First-principles data

Crystal & Symmetry & Case & Method & Longitudinal modulus, as AMSET was given it [GPa] \\
\hline
half-Heusler LiGaSi & - & - & strained cells' stresses (r2SCAN) & 143 \\
chalcopyrite copper gallium sulfide & I-42d & - & strained cells' stresses (r2SCAN) & 138 \\
CsCuO2 & Cmcm & - & strained cells' stresses (r2SCAN+U) & 52 \\
Bi2CuSe3Cl & C2/m & temperature: 900, bands: hse06, carriers: electrons, doping: 19 & strained cells' stresses (r2SCAN+rVV10) & 55 \\
B1 magnesium sulfide & - & - & strained cells' stresses (r2SCAN+rVV10) & 162 \\
tetragonal chalcocite (copper(I) sulfide) & - & - & strained cells' stresses (r2SCAN) & 146 \\
Cu2HgSiTe2S2 & C2 & - & strained cells' stresses (r2SCAN) & 99 \\
BeCdSi2P4 & I-4 & - & strained cells' stresses (r2SCAN) & 165 \\
Ba3Mo2O9 & R-3c & temperature: 900, bands: hse06, carriers: electrons, doping: 19 & strained cells' stresses (r2SCAN) & 113 \\
In2AsP & P-4m2 & - & strained cells' stresses (r2SCAN+rVV10) & 107 \\
Ag2CdSiTe4 & I-4 & temperature: 600, bands: hse06, carriers: holes, doping: 19 & strained cells' stresses (r2SCAN+rVV10) & 66 \\
Pb2SeS & R-3m & - & strained cells' stresses (r2SCAN+rVV10) & 99 \\
spinel Y2MgSe4 & - & - & strained cells' stresses (r2SCAN) & 85 \\
MgCdSn2P4 & I-4 & temperature: 600, bands: hse06, carriers: electrons, doping: 19 & strained cells' stresses (r2SCAN+rVV10) & 106 \\
chalcopyrite silver gallium sulfide & - & - & strained cells' stresses (r2SCAN) & 95 \\
PbCu2O2 & C2/c & temperature: 900, bands: hse06, carriers: holes, doping: 19 & strained cells' stresses (r2SCAN) & 85 \\
Mg2CdO3 & P-3m1 & - & strained cells' stresses (r2SCAN) & 278 \\
CsInI2 & P21/c & - & strained cells' stresses (r2SCAN+rVV10) & 18 \\
KAgZrTe3 & P21/m & - & strained cells' stresses (r2SCAN+rVV10) & 50 \\
IrTe6Cl3 & R-3c & - & strained cells' stresses (r2SCAN+rVV10) & 36 \\
Zn2TeSe & R3m & - & strained cells' stresses (r2SCAN) & 92 \\
Cu2MgGeTe4 & I-42m & temperature: 900, bands: hse06, carriers: holes, doping: 19 & strained cells' stresses (r2SCAN+rVV10) & 81 \\
CsZnAuSe2 & Cmme & - & strained cells' stresses (r2SCAN) & 37 \\
Bi2Te2S & R-3m & temperature: 600, bands: hse06, carriers: electrons, doping: 19 & strained cells' stresses (r2SCAN+rVV10) & 55 \\
Cd2Zn2Te3S & C2 & - & strained cells' stresses (r2SCAN+rVV10) & 78 \\
Sr3Ga2As4 & C2/c & - & strained cells' stresses (r2SCAN+rVV10) & 88 \\
Nb2Te9 & P-1 & - & strained cells' stresses (r2SCAN+rVV10) & 32 \\
Mg2HgCdS4 & I-42m & - & strained cells' stresses (r2SCAN) & 84 \\
Zn3BeTe4 & I-42m & temperature: 900, bands: hse06, carriers: electrons, doping: 19 & strained cells' stresses (r2SCAN+rVV10) & 93 \\
HgGa4As4Se & R3m & - & strained cells' stresses (r2SCAN+rVV10) & 121 \\
SrCu2GeS4 & I-42m & - & strained cells' stresses (r2SCAN+rVV10) & 93 \\
BaSiN2 & Cmce & - & strained cells' stresses (r2SCAN) & 157 \\